First-principles data

## ZrO$_2$ (zirconia) (P4$_2$/nmc, #137), molybdenum interstitial defect
HSE06 results
remark: this charge state isn't settled
nearest-neighbor Mo-O distance (charge state +6): 1.82 Å
nearest-neighbor Mo-O distance (charge state +5): 1.88 Å
nearest-neighbor Mo-O distance (charge state +4): 2.09 Å
nearest-neighbor Mo-O distance (charge state +3): 2.08 Å
nearest-neighbor Mo-O distance (charge state +2): 2.11 Å

## Si2ON2 (Cmc21), Mo on Si's site
DD-RSH-CAM results
nearest-neighbor Mo-O distance (charge state +2): 1.77 Å
displacement of Mo from the lattice site in charge state +2: 0.05 Å
nearest-neighbor Mo-O distance (charge state +1): 1.80 Å
displacement of Mo from the lattice site in charge state +1: 0.11 Å
nearest-neighbor Mo-O distance (charge state 0): 1.83 Å
displacement of Mo from the lattice site in charge state 0: 0.22 Å

## hexagonal lanthanum oxide (P$\bar{3}$m1, #164), molybdenum at the lanthanum position
r2SCAN results
nearest-neighbor Mo-O distance (charge state +3): 1.79 Å
displacement of Mo from the lattice site in charge state +3: 0.43 Å
nearest-neighbor Mo-O distance (charge state +2): 1.78 Å
displacement of Mo from the lattice site in charge state +2: 0.40 Å
nearest-neighbor Mo-O distance (charge state +1): 1.96 Å
displacement of Mo from the lattice site in charge state +1: 0.39 Å

## wurtzite beryllium oxide, molybdenum interstitial defect
HSE06 results
nearest-neighbor Mo-O distance (charge state +3): 1.98 Å
nearest-neighbor Mo-O distance (charge state +2): 2.02 Å
nearest-neighbor Mo-O distance (charge state +1): 2.07 Å
nearest-neighbor Mo-Be distance (charge state 0): 2.07 Å
nearest-neighbor Mo-Be distance (charge state -2): 1.92 Å
nearest-neighbor Mo-Be distance (charge state -4): 2.00 Å

## β-Ga2O3 (C2/m), Mo on Ga's site, on the 4i site with 4 O neighbours at a mean 1.85 Å
DD-RSH-CAM results
nearest-neighbor Mo-O distance (charge state +3): 1.72 Å
displacement of Mo from the lattice site in charge state +3: 0.03 Å
nearest-neighbor Mo-O distance (charge state +2): 1.78 Å
displacement of Mo from the lattice site in charge state +2: 0.13 Å
nearest-neighbor Mo-O distance (charge state +1): 1.85 Å
displacement of Mo from the lattice site in charge state +1: 0.15 Å

## Pb$_2$ZrTiO$_6$ (PZT 50/50) (R3m, #160), molybdenum at the titanium position
DD-RSH-CAM results
nearest-neighbor Mo-O distance (charge state +2): 1.80 Å
displacement of Mo from the lattice site in charge state +2: 0.03 Å
nearest-neighbor Mo-O distance (charge state +1): 1.76 Å
displacement of Mo from the lattice site in charge state +1: 0.06 Å
nearest-neighbor Mo-O distance (charge state 0): 1.95 Å
displacement of Mo from the lattice site in charge state 0: 0.10 Å

## YAG (YAG) (Ia$\bar{3}$d, #230), molybdenum interstitial defect
r2SCAN results
nearest-neighbor Mo-O distance (charge state +6): 1.77 Å
nearest-neighbor Mo-O distance (charge state +5): 1.78 Å
nearest-neighbor Mo-O distance (charge state +4): 1.88 Å
nearest-neighbor Mo-O distance (charge state +3): 2.00 Å
nearest-neighbor Mo-O distance (charge state +2): 1.99 Å
nearest-neighbor Mo-O distance (charge state +1): 2.08 Å

## hafnon (hafnium silicate), molybdenum interstitial defect
r2SCAN results
nearest-neighbor Mo-O distance (charge state +6): 1.74 Å
nearest-neighbor Mo-O distance (charge state +5): 1.74 Å
nearest-neighbor Mo-O distance (charge state +3): 2.02 Å
nearest-neighbor Mo-O distance (charge state +2): 2.09 Å
nearest-neighbor Mo-O distance (charge state +1): 2.16 Å
nearest-neighbor Mo-O distance (charge state 0): 2.18 Å

## rhombohedral yttrium oxyfluoride (R$\bar{3}$m, #166), molybdenum interstitial defect
DD-RSH-CAM results
remark: this charge state isn't settled
nearest-neighbor Mo-O distance (charge state +6): 1.88 Å
nearest-neighbor Mo-O distance (charge state +5): 1.86 Å
nearest-neighbor Mo-O distance (charge state +4): 2.03 Å
nearest-neighbor Mo-O distance (charge state +3): 2.17 Å
nearest-neighbor Mo-O distance (charge state +2): 2.23 Å
nearest-neighbor Mo-O distance (charge state +1): 2.24 Å